DFT results

HfB₂ (hafnium diboride) in P6/mmm, Ir dissolved, Δμi ≤ 0 and vacancy E_f ≥ 0 as the only bounds on the rich limits, no limits from other compounds by PBEsol on r2SCAN geometries (remark: the same calculation in r2SCAN missed its lab check; may not be converged with the cell's size; this route is in doubt) -> equilibrium activation energy for diffusion by the Hf vacancy mechanism, relative to its most stable site (Hf-rich limit) 11.89 eV, activation energy for Hf-vacancy-mediated diffusion at equilibrium under B-rich conditions, referenced to the most stable site 6.48 eV
HfC (hafnium carbide) in Fm-3m, Sc dissolved, Δμi ≤ 0 and vacancy E_f ≥ 0 as the only bounds on the rich limits, no limits from other compounds by r2SCAN (remark: this method missed its lab check; this route is in doubt) -> equilibrium activation energy for diffusion by the Hf vacancy mechanism, relative to its most stable site (Hf-rich limit) 13.31 eV, activation energy for Hf-vacancy-mediated diffusion at equilibrium under C-rich conditions, referenced to the most stable site 11.87 eV